Calculated properties

According to r²SCAN, Pb4SSe3 in C2/m (remark: doubtful) has a m_e* of 0.15 mₑ.
At the r²SCAN level, Fr8HfZrTe8 in Amm2 shows a m_e* of 1.22 mₑ.
According to r2SCAN+rVV10, MgI2 in R-3m has a m_e* of 0.59 mₑ.
At the GLLB-SC level, Sn3Ge3N8 in Imm2 shows a m_e* of 0.15 mₑ.
At the LDA+U level, NiV2F12 in P-1 (remark: doubtful) shows a m_e* of 6.87 mₑ.
According to r²SCAN, CuAuBi2Te6 in Cm (remark: doubtful) has a m_e* of 0.25 mₑ.
According to rev-vdW-DF2, InRhBr6 in C2 has a m_e* of 1.73 mₑ.
At the r²SCAN level, SrYAuSe2S in Pm shows a m_e* of 0.37 mₑ.
According to LAK, KNaGe2As2 in P3m1 has a m_e* of 0.28 mₑ.
According to r²SCAN, NaHgSe in C2/m has a m_e* of 0.36 mₑ.
At the GGA-PBEsol level, SrAs2Se3S in P1 shows a m_e* of 0.23 mₑ.
At the MVS level, SrCaBi2O6 in R3 shows a m_e* of 0.41 mₑ.
At the GGA-PBEsol level, Cd4ZnS5 in Imm2 shows a m_e* of 0.12 mₑ.
According to GGA-PBEsol, MgCdZn3Te5 in Imm2 has a m_e* of 0.09 mₑ.
According to HSE, CsAsH in C2/m has a m_e* of 0.44 mₑ.
At the HSE06+D3 level, a two-dimensional crystal of GaS2 in P-1 (1L) (remark: doubtful) shows a m_e* of 0.36 mₑ.
At the r2SCAN+D3(BJ)+SOC level, a sheet of Bi2Sb2S3Se3 in Pmc21 (1 layer) (remark: doubtful: this method may have relaxed the cell to another structure than the given one) shows a m_e* of 0.22 mₑ.
According to GGA-PBEsol, RbK2I3 in P-3m1 has a m_e* of 0.32 mₑ.
At the r²SCAN level, BaCa3Ag4Se2Te2F4 in I4mm shows a m_e* of 0.29 mₑ.
According to LDA, MgCd3S2Te2 in Cm has a m_e* of 0.11 mₑ.
At the HSEsol level, MgTl2SiTe4 in I-42m shows a m_e* of 0.37 mₑ.
According to HSE, a two-dimensional crystal of CoCl3 in R-3 (1L) (remark: doubtful) has a m_e* of 2.85 mₑ.
According to GGA-PBEsol, Cd2Hg2SiGeSe8 in C2 has a m_e* of 0.10 mₑ.
According to GGA-PBEsol, willemite-type Zn2GeO4 has a m_e* of 0.27 mₑ.
At the r²SCAN level, BaTl2W2O8 in R-3m (remark: doubtful) shows a m_e* of 1.71 mₑ.
At the r²SCAN level, Ti3Sn5O16 in C2 (remark: doubtful) shows a m_e* of 0.87 mₑ.
At the GGA-PBEsol level, MgCd3ZnTe5 in R3m shows a m_e* of 0.08 mₑ.
At the HSE level, Sc2In2GaN5 in C2/m shows a m_e* of 0.21 mₑ.
According to r²SCAN, Ca3Nb2O8 in C2/m has a m_e* of 0.65 mₑ.
According to rVV10, K2Cu2Si3C in I4mm has a m_e* of 0.44 mₑ.
According to r²SCAN, Al2Ga4N2P3As in P1 (remark: doubtful: the gap is so narrow that the bands may be inverted) has a m_e* of 0.11 mₑ.
According to GGA-PBEsol, TaPtAl in F-43m has a m_e* of 0.14 mₑ.